1. Ag<sub>3</sub>Zr (space group P4/nmm): HSE06 D(E) averaged from about 0.2 eV below to about 0.2 eV above E<sub>F</sub> 0.351 states/eV per atom
2. HgCs<sub>2</sub>Se<sub>2</sub> (space group C2/m), +2.4% biaxial strain in (001), no Poisson relaxation: PBEsol average nearest-neighbor distance ⟨d<sub>NN</sub>⟩ 2.953 angstrom, minimum first-shell coordination distance d<sub>min</sub> of Hg 2.438 angstrom, longest center-to-vertex distance in the Hg coordination polyhedron 2.438 angstrom